Computed values

r2SCAN+U predicts that MnVO$_4$ in Imma has an energy offset ΔE to the next same-spin valence band of 0.00 eV. r2SCAN+U+rVV10 gives Tl$_2$MnCl$_4$ in P2$_1$/m an energy offset ΔE to the next same-spin valence band of 0.02 eV. r2SCAN meta-GGA gives Li$_4$Sc$_3$NpSe$_8$ in R$\bar{3}$m an energy offset ΔE to the next same-spin valence band of 0.09 eV. r2SCAN meta-GGA predicts that Na2AgP2O7 in C2/c has an energy offset ΔE to the next same-spin valence band of 0.70 eV.